{"compound": "InGaZnO4 in the amorphous phase", "system": "Ga atom (bonded to 4 O; 3.40 Å from the defect) at an O vacancy (charge +2; the missing O was bonded to 1 In, 1 Ga and 1 Zn; nearest metals In at 1.7 Å, Zn at 2.1 Å, Zn at 3.0 Å, Ga at 3.1 Å and Ga at 3.4 Å)", "method": "LAK on r2SCAN geometries", "remark": "such values missed their lab check; a learned potential made the glass; includes a lasting rearrangement of the glass", "⁷¹Ga quadrupole coupling C_Q (eQV_zz/h) [MHz]": -13.9}